According to ωB97M-V//r²SCAN+rVV10, the reaction Si(OCH3)3* + CH3OH(g) → Si(OCH3)4* + H* (on O) at a top Si atom (originally bonded to 4 O) on amorphous SiO2 with 1.4 free OH per nm² (1.45 nm² cell) (remark: not checked against measurements; a state may be metastable; another Si also takes a fifth neighbour, which the equation doesn't show; one patch of a glass that a learned potential made; the site is in a strained three-membered ring; the surface is metastable, as it has a lower form) has a reaction energy of the ligand's uptake of -0.41 eV.
According to r²SCAN+rVV10, the etch step ClF3(g) → ClF2 (on a further N) + F (on the site's own Si), with none of the surface's bonds parted (the first reaction of ClF3 near the Si-N back bond of (*N)SiF3; once the site has reacted with 2 HF) on amorphous Si3N4 surface with 4.3 F/nm² and 4.3 NH/nm² (one Si whose initial neighbour distances are F 1.57, F 1.58, F 1.58, N 1.67 Å, in a 1.16 nm² cell) (remark: one patch of a glass that a learned potential made; one site of one small amorphous model; the surface is metastable, as it has a lower form) has a scissile F–Cl bond length in the transition structure of 2.02 Å.
At the DFT-HSE06 level, F on O's site in amorphous InGaZnO4 (cooled at 270 K/ps) (remark: a learned potential made the glass; not checked against measurements; the sites that gave a value needn't be typical) shows a standard deviation σ of the site-resolved reaction energies for filling oxygen vacancies of charge +2 from ½F2 to give defects of charge +1 with the Fermi level at the bottom of the conduction band of 0.63 eV.
According to optB88-vdW//rev-vdW-DF2, the surface reaction Co(CO)3(NO)(a) → Co(CO)3(a) + NO(a) on Si-terminated CoSi2(111) with N preadsorbed at 5.4 atoms nm⁻² (slab area 1.12 × 10⁻¹⁴ cm² per cell) (remark: the same calculation in rev-vdW-DF2 missed its lab check on clean surfaces' barriers; the layer has a lower arrangement that the search missed; the barrier may be too high, as the path starts above the reactants' lowest state; the saddle has no imaginary mode on a rigid slab; the surface itself rearranges; the layer rearranges into a higher form than its reference, and a lower one may exist; may include a further rebuilding of the surface; the layer is metastable; the clean surface's value is doubtful; it binds differently on the clean surface) has a difference in gas-referenced transition-state energy between the covered and clean surfaces (covered − clean) of -1.08 eV.
At the RPBE on r²SCAN geometries level, diffusion of interstitial Pd in Ta (tantalum) [P42/mnm] (remark: not checked against measurements; activation energies built on it missed their lab check) shows a migration barrier in all three dimensions of 1.11 eV.
According to r²SCAN+rVV10, Si(OEt)4 adsorbed on aminated monoclinic HfO2(001), with 3.8 bridging NH2 and 3.8 bridging OH per nm² (intact molecule, surface coverage 0.95 nm^-2) (remark: the surface is metastable, as it has a lower form) has a shortest bond from adsorbate O to surface Hf of 2.26 Å, a shortest bond from adsorbate Si to surface O of 1.75 Å, a shortest N-H···O hydrogen bond length, from surface H to acceptor O of 1.93 Å, a largest Si-O bond length change, adsorbed minus free molecule of 0.207 Å and a largest C-O bond length change, adsorbed minus free molecule of -0.013 Å.
At the PBEsol on HSE06 geometries level, the Pt_{Si} defect in 3C-silicon carbide (3C polytype, charge +1, spin 1/2, about C1 symmetry, nucleus: Pt with 4 C at 2.01 to 2.03 Å, part of the defect and with the most spin) (remark: transition-metal guests' couplings missed their lab check; the orbital term is left out, and may be large) shows a ¹⁹⁵Pt dipolar hyperfine constant A_dip (A∥ = A_iso + 2A_dip) of 230 MHz.
According to B2GP-PLYP-D3(BJ)//ωB97X-D3(BJ), the gas-phase dissociative ionization e⁻ + Y(OH)(OEt)2 → Y(OH)(OEt) + OEt⁺ (rearranged) + 2 e⁻ (remark: not checked against measurements) has a reaction threshold energy from thermochemistry at 0 K of 11.02 eV.
According to r²SCAN on HSE06 geometries, the Hf_{Y} defect in cubic yttrium oxide (charge 0, spin 1/2, on the Y site with 6 O at a mean 2.28 Å, about C1 symmetry, nucleus: O with 4 Y at 2.21 to 2.29 Å, 4.47 Å from the atom with the most spin) (remark: the sign means little, as η is near 1) has an e²qQ/h for ¹⁷O of -0.96 MHz.
At the PBE0-D4//rev-vdW-DF2 level, the sublimation 1/2 Ba2(C9H19N4)4(s) → BaC18H38N8(g) (C9H19N4 has SMILES CC(=CC(C)=NN(C)C)[N-]N(C)C) (1 formula unit per primitive cell of the P-1 molecular crystal) (remark: the same calculation in rev-vdW-DF2 missed its lab check on differences between like compounds) shows a static sublimation energy without vibrational contributions of 160.6 kJ mol⁻¹ and a ΔH_sub(298 K) of 154.0 kJ mol⁻¹.
According to DFT-PBEsol, the O_{i}–V_{Sc} pair in ScSi (scandium monosilicide) [Cmcm] (in a hole beside the vacant site) (remark: not checked against measurements) has a formation energy above that of the most favorable O site, at the Sc-rich extreme where the formation energy of a native defect falls to zero of 5.61 eV, a formation energy above that of the most favorable O site, at the Si-rich extreme where the formation energy of a native defect falls to zero of 1.12 eV and a relative formation energy of O (most stable site = 0) at chemical potentials midway between the two limits of 2.82 eV.
At the DFT-r2SCAN level, an O atom (bonded to 2 Ga and 1 Zn; 2.73 Å from the defect) at an O vacancy holding one H (charge -1; as H on metal; the missing O was bonded to 2 Ga and 1 Zn; nearest metals Ga at 1.2 Å, Ga at 1.8 Å, Zn at 2.1 Å, Ga at 3.4 Å and Ga at 3.7 Å) in amorphous ternary oxide containing gallium and zinc in a mole ratio of 1 to 1 (remark: such values missed their lab check; a learned potential made the glass; metals trap two of the electrons) shows a ¹⁷O quadrupolar coupling constant C_Q of 5.32 MHz and an EFG tensor asymmetry of 0.14.
According to DFT-r2SCAN, a Zn atom (neighbours O at 2.00, 2.02 and 2.06 Å; H at 1.61 Å; nearest metal Zn at 3.07 Å; 1.61 Å from the defect) at an O vacancy with one H 2.4 Å away (charge -1; as H on metal; the missing O was bonded to 2 In and 2 Zn; the metals nearest to the vacant site are In at 1.8 Å, Zn at 2.2 Å, In at 2.4 Å, Zn at 2.4 Å and Zn at 3.5 Å) in amorphous ternary oxide containing indium and zinc in a mole ratio of 1 to 2 (remark: such values missed their lab check; a learned potential made the glass; it may ionize in a larger cell; metals trap two of the electrons, and in HSE06 such forms are almost never as stable as charge +1; the sign means little, as η is near 1) has a C_Q (e²qQ/h) of ⁶⁷Zn of 18.3 MHz and an EFG tensor asymmetry of 0.91.
According to DFT-HSE06, near-interfacial O_i defect in an a-HfO2/a-Al2O3 stack (z = 5.8 Å into a-HfO2 (z = 0 at interface 1), bonding neighbors: q = +2, 3 Hf + 1 O, and q = -2, 4 Hf) (remark: one site in one model; includes a wider rearrangement of the stack; the defect moves or rebonds away from this site; not converged with the cell's size; its depth differs with its charge; this method missed its lab check) has a (0/-2) charge transition level above the a-HfO2 VBM of 1.36 eV, an E_CBM(a-HfO2) − ε(0/-2) of 4.20 eV, a (0/-2) charge transition level above the a-Al2O3 VBM of 1.53 eV and an E_CBM(a-Al2O3) − ε(0/-2) of 3.90 eV.
At the BEEF-vdW on rescaled rev-vdW-DF2 geometries level, Mg in place of one Al atom in the top plane of the Al-terminated NiAl(100) surface (remark: the same calculation in rev-vdW-DF2 missed its lab check on pure metals; the clean slab may be magnetic) shows an E_sub (Mg replacing Al, solid Mg and Al as references) of -0.31 eV.
At the PBEsol ΔSCF on r²SCAN+rVV10 geometries level, a Cl atom (bonded to Ta; Cl-Ta 2.31 Å; one of 2 alike) of intact adsorbed TaCl5 on ZrO2(-111) (monoclinic, clean surface) (surface coverage 0.75 nm⁻²) (remark: its lab check passed, but had no case like this) shows a Cl 2p3/2 binding energy (referenced to the vacuum level of the adsorbate-free surface, calibrated to one measured line) of 204.05 eV.